First-principles data

cubic GaAs (110) on orthorhombic Sr3As4 (010)
functional: r2SCAN+rVV10
work of separation W_sep: 0.723 J/m2
shortest interfacial contact distance: 2.51 Å
interfacial dipole energy: 1.31 eV

Cmcm NbB(010) on F-43m InP(110)
functional: r2SCAN+rVV10
remark: this method failed a lab check: work of separation
work of separation W_sep: 2.98 J/m2

orthorhombic TiGe2 (010) on hexagonal MoS2 (0001)
functional: r2SCAN+rVV10
remark: this method failed a lab check: work of separation
work of separation W_sep: 0.367 J/m2

cubic BaF2 (111) on hexagonal MoSe2 (0001)
functional: r2SCAN+rVV10
work of separation W_sep: 0.270 J/m2
shortest interfacial contact distance: 3.02 Å
interfacial dipole energy: -0.00356 eV

orthorhombic ScGe (010) on tetragonal CuAlS2 (110)
functional: r2SCAN+rVV10
remark: this method failed a lab check: work of separation
work of separation W_sep: 1.31 J/m2

antiperovskite K3AuO (110) on tetragonal CuInSe2 (101)
functional: r2SCAN+rVV10
work of separation W_sep: 0.376 J/m2
shortest interfacial contact distance: 3.24 Å
interfacial dipole energy: -2.82 eV

tetragonal W2B (211) on cubic GeTe (100)
functional: r2SCAN+rVV10
remark: this method failed a lab check: work of separation
work of separation W_sep: 2.46 J/m2

cubic TiW (110) [bcc (110)] on fcc Cu (100), fit 4
functional: r2SCAN+rVV10
work of separation W_sep: 4.21 J/m2
shortest interfacial contact distance: 2.52 Å
contact potential difference V_CPD: -0.0447 eV

bcc Li (110) on tetragonal Nb5Te4 (110), fit 4
functional: r2SCAN+rVV10
work of separation W_sep: 1.11 J/m2
shortest interfacial contact distance: 2.74 Å
contact potential difference V_CPD: -0.710 eV

Fddd TiSi2(010) on Fd-3m SrPd2(111), fit 2
functional: r2SCAN+rVV10
work of separation W_sep: 2.29 J/m2
shortest interfacial contact distance: 2.29 Å
contact potential difference V_CPD: 1.68 eV

cubic CsH (110) on fluorite CaF2 (110), fit 2
functional: r2SCAN+rVV10
work of separation W_sep: 0.427 J/m2
shortest interfacial contact distance: 2.23 Å
interfacial dipole energy: 0.0861 eV

chalcopyrite CuAlTe2 (110) on cubic MgS (100)
functional: r2SCAN+rVV10
work of separation W_sep: 0.251 J/m2
shortest interfacial contact distance: 2.39 Å
interfacial dipole energy: 1.29 eV

Pm-3m NbO(100) on Fm-3m TaN(100), fit 2
functional: r2SCAN+rVV10
work of separation W_sep: 3.27 J/m2
shortest interfacial contact distance: 2.02 Å
contact potential difference V_CPD: -0.156 eV

tetragonal CoPt (101) on orthorhombic Ti6Ge5 (110)
functional: r2SCAN+rVV10
work of separation W_sep: 4.17 J/m2
shortest interfacial contact distance: 2.43 Å
contact potential difference V_CPD: 0.582 eV

Mo(110) on ZrO2(110) (polar orthorhombic hafnia structure)
functional: r2SCAN+rVV10
remark: this method failed a lab check: a work of adhesion's change between two substrates
work of separation W_sep: 1.94 J/m2
work of adhesion (limited to the metal's work of cohesion): 1.94 J/m2
Young's contact angle: 115 deg

hexagonal AlN (10-10) on orthorhombic BeSiN2 (010)
functional: r2SCAN+rVV10
work of separation W_sep: 2.58 J/m2
shortest interfacial contact distance: 1.80 Å
interfacial dipole energy: -0.859 eV

Fdd2 Au2O3(010) on Pnnm OsP2(010), fit 2
functional: r2SCAN+rVV10
work of separation W_sep: 3.50 J/m2
shortest interfacial contact distance: 1.54 Å
interfacial dipole energy: 1.57 eV

anatase-structured TiO2 (101) covered by TiN (001)
functional: r2SCAN+rVV10
remark: this method failed a lab check: a work of adhesion's change between two substrates
work of separation W_sep: 1.05 J/m2
work of adhesion (limited to the metal's work of cohesion): 1.05 J/m2
Young's contact angle: 114 deg

fcc Ag (110) on orthorhombic Ag2BaSnSe4 (010), fit 3
functional: r2SCAN+rVV10
remark: this method failed a lab check: work of separation
work of separation W_sep: 1.01 J/m2

hexagonal VP (10-10) on tetragonal Ti5Se4 (110)
functional: r2SCAN+rVV10
work of separation W_sep: 1.06 J/m2
shortest interfacial contact distance: 2.43 Å
contact potential difference V_CPD: 1.28 eV

cubic LaSe (100) on cubic GeTe (100), fit 2
functional: r2SCAN+rVV10
remark: this method failed a lab check: work of separation
work of separation W_sep: 0.974 J/m2

Pnma YCrO3(001) on Pnma Sb2S3(100)
functional: r2SCAN+rVV10
work of separation W_sep: 0.780 J/m2
shortest interfacial contact distance: 2.18 Å
interfacial dipole energy: -0.272 eV

cubic ZrMo2 (111) on C15 NdPt2 (111)
functional: r2SCAN+rVV10
work of separation W_sep: 4.77 J/m2
shortest interfacial contact distance: 2.72 Å
contact potential difference V_CPD: -1.01 eV

α2-Ti3Al (10-10) on bcc Ta (100)
functional: r2SCAN+rVV10
work of separation W_sep: 4.05 J/m2
shortest interfacial contact distance: 2.47 Å
contact potential difference V_CPD: 0.173 eV

cubic SrO (100) on monoclinic AlNbO4 (001)
functional: r2SCAN+rVV10
work of separation W_sep: 0.843 J/m2
shortest interfacial contact distance: 1.86 Å
interfacial dipole energy: -1.70 eV

Fm-3m KBr(110) on F-43m ThNiSn(110), fit 3
functional: r2SCAN+rVV10
work of separation W_sep: 0.540 J/m2
shortest interfacial contact distance: 2.63 Å
interfacial dipole energy: -1.83 eV

xenotime TbPO4 (100) on cubic ScPtSb (110)
functional: r2SCAN+rVV10
work of separation W_sep: 1.61 J/m2
shortest interfacial contact distance: 2.06 Å
interfacial dipole energy: -0.153 eV

Fm-3m HfO2(110) on P2/c InTaO4(010)
functional: r2SCAN+rVV10
work of separation W_sep: 1.77 J/m2
shortest interfacial contact distance: 2.05 Å
interfacial dipole energy: -0.000946 eV

R-3m RbSmO2(0001) on Fd-3m Ge(111)
functional: r2SCAN+rVV10
work of separation W_sep: 0.476 J/m2
shortest interfacial contact distance: 3.68 Å
interfacial dipole energy: -3.78 eV

I41/amd Sn(100) on R-3c LaCuO3(01-12)
functional: r2SCAN+rVV10
work of separation W_sep: 3.11 J/m2
shortest interfacial contact distance: 2.03 Å
contact potential difference V_CPD: -2.36 eV

Pm-3m Ti3InN(100) on Pm-3m VTc(100)
functional: r2SCAN+rVV10
work of separation W_sep: 6.36 J/m2
shortest interfacial contact distance: 2.06 Å
contact potential difference V_CPD: -0.233 eV

trigonal BaMg2As2 (0001) on tetragonal BaTiO3 (210)
functional: r2SCAN+rVV10
work of separation W_sep: 1.33 J/m2
shortest interfacial contact distance: 1.91 Å
interfacial dipole energy: 0.471 eV